crystal, symmetry, case, theory, isotropic part of the surface stress tensor (positive for tension) [N/m]
In2BaP2(10-10) surface, P63/mmc, "outermost layer In (out of InP), subsurface P (out of InP) and Ba", r²SCAN+rVV10, 0.3
Mg4In2N, I41/amd, "(101) surface, ending in In over Mg, In and Mg", r²SCAN, 1.2
trigonal strontium digermanide(10-11) surface, -, "outermost layer Ge, subsurface Sr", r²SCAN, 1.4
TiTe4, P4/mcc, "(100) surface, ending in Te over Te and Ti", r²SCAN+rVV10, -0.4
GaCuRh2(111) surface, Fm-3m, "outermost layer a half layer of Ga, subsurface Rh", r²SCAN, 1.4
Te2SeO7(110) surface, Pmn21, "outermost layer O, subsurface O and O", r²SCAN+rVV10, 0.3
GaZr4N2(100) surface, Cmcm, "outermost layer GaZr4N2, subsurface GaZr4N2", r²SCAN, 2.1
SmAuAl, Pnma, "(001) surface, ending in Sm over Au", r²SCAN, 2.6
GdCu, Pm-3m, "(111) surface, ending in half a plane of Cu over Gd", r²SCAN, 1.5
ZrSc2O(0001) surface, P63/mmc, "outermost layer a half layer of O, subsurface Sc", r²SCAN, -2.0
Co4LaB4(130) surface, P42/n, "outermost layer B, subsurface CoB", r²SCAN, 1.2
Ti5Ge4(100) surface, Pnma, "outermost layer 2 Ti, subsurface Ge", r²SCAN, 0.8
NiCaGe(100) surface, P4/nmm, "outermost layer NiCaGe, subsurface NiCaGe", r²SCAN, 1.3
IrLa4O7(20-1) surface, C2/m, "outermost layer O, subsurface La", r²SCAN, 2.8
Au2YSi2(103) surface, I4/mmm, "outermost layer Au, subsurface Si", r²SCAN, 2.0
BiNiLa2(001) surface, Pnma, "outermost layer La, subsurface Bi", r²SCAN+rVV10, 0.7
V2Sr2BaO8(0001) surface, R-3m, "outermost layer Sr, subsurface 3 O", r²SCAN, 0.7
titanium monoxide(10-11) surface, P-62m, "outermost layer O, subsurface Ti", r²SCAN, 2.3
Sn8Co2Sr(110) surface, Cccm, "outermost layer a half layer of Sn, subsurface Sr", r²SCAN, 1.4
Ruddlesden-Popper Cu2K3F7(103) surface, -, "outermost layer F, subsurface a half layer of K and CuF", r²SCAN, 0.3
NbBO4, I41/amd, "(112) surface, ending in O over O and NbB", r²SCAN, 2.7
SnCr2TeO8(010) surface, Cmmm, "outermost layer 2 O, subsurface Cr2SnTeO4", r²SCAN+U, 1.3
Ga4Pr9(100) surface, I4/m, "outermost layer a half layer of Pr, subsurface Pr and PrGa", r²SCAN, 0.9
V5Se4(20-1) surface, C2/m, "outermost layer Se, subsurface V", r²SCAN, 0.5